According to GGA-PBEsol, orthorhombic Sr2Ni3O5 in Immm, no. 71 has a volume of 11.8 Å³/atom. According to GGA-PBEsol, orthorhombic CrRh in Amm2, no. 38 has a computed band gap of 0.00 eV. According to r²SCAN, orthorhombic Ba3VN3 in Cmcm, no. 63 has a density of 5.532 g/cm³, a mean distance to the nearest neighbour of 2.220 Å, a lattice constant a of 9.207 Å, a lattice constant b of 11.38 Å, a lattice constant c of 5.788 Å and a mean distance from the Ba site to its 5 nearest neighbours of 2.906 Å. At the optB88-vdW level, CrCu5 in C2/m shows a magnetic moment of 0.00 μB/atom. According to SCAN, orthorhombic Li3NbS2Se2 in Cmm2, no. 35 (biaxial ε∥ = -1.6%, (100) plane) (remark: doubtful) has a hole mass (harmonic mean over directions) of 1.880 m_e. According to r2SCAN+rVV10, trigonal Mo2Re2S3Te5 in P3m1, no. 156 (at p = 0.5 GPa) has a change in volume of -1.257 %. According to DFT-LDA, trigonal Ge6SSe3Te2 in P3m1, no. 156 (remark: doubtful: it includes the strain energy of another functional's geometry) has a formation energy of -0.17 eV/atom. At the DFT-LDA level, tetragonal CoAg2Cu2 in I4/mmm, no. 139 (biaxial ε∥ = +2%, (001) plane) shows a volume of 12.8 Å³/atom. At the HSE level, V2PdAu in P4/mmm (on the lattice of V2PdCu) shows a computed band gap of 0.00 eV. According to HSE, cubic TaNi2 in Fd-3m, no. 227 has a formation energy of -0.06 eV/atom. According to HSE, Cd2HgSSe2 in Cmc21 has an electron effective mass of 0.10 m_e. According to HSE, tetragonal Pt2GeSi in P4/nmm, no. 129 (in the unit cell of Ni2GeSi) has a computed band gap of 0.00 eV. According to HSE, orthorhombic Ti4MoGeSi2 in Cmcm, no. 63 (remark: doubtful: it includes the strain energy of another functional's geometry) has an energy relative to the Imm2 order of -61.91 meV/atom. At the HSE12s level, monoclinic Au3Cu in P21/m, no. 11 shows a computed band gap of 0.00 eV. Measurements on Au3Cu (ordered L1_2, Pm-3m) find a band gap of 0 eV (metallic, no gap). According to WC, tetragonal BaAg2O2 in I41/amd, no. 141 has a hole mass (harmonic mean over directions) of 0.574 m_e. At the MACE-MPA-0 (machine-learned potential) level, orthorhombic Sr2PtO4 in Cmmm, no. 65 shows a lowest optical phonon at the zone centre (negative if imaginary) of 86.59 cm⁻¹.